formula	space group	case	functional	result
S₅SeSn₂V	P3m1, no. 156	uniaxially strained by -2.4% along [1-100]	rev-vdW-DF2	lattice parameter a 3.527 angstrom; unit cell dimension c 17.66 angstrom; calculated density 4.533 g/cm3; mean nearest-neighbour distance 2.506 angstrom; d_min(Sn–first shell) 2.542 angstrom; maximum distance from Sn to its first-shell neighbors 2.569 angstrom
Sn3Ge5C2	Imm2	+3% biaxial strain in the (001) plane	DFT-PBE	lattice parameter a 4.022 angstrom; unit-cell parameter b 4.032 angstrom; unit cell dimension c 27.90 angstrom; calculated density 5.457 g/cm3; mean nearest-neighbour distance 2.379 angstrom; d_min(Ge–first shell) 2.232 angstrom